With optB88-vdW on rev-vdW-DF2 geometries, we obtain for an ordered monolayer of the alcohol C18H38O (R-OH → RO* + H*, R = octadecyl, H* on a surface anion) on bare tetragonal SrTiO3(001), SrO-ended (areal density 3.3 nm⁻², 1-molecule supercell) (remark: not checked against measurements) a monolayer formation energy per molecule from the uncoated substrate and the vapor (negative values favorable) of -3.43 eV.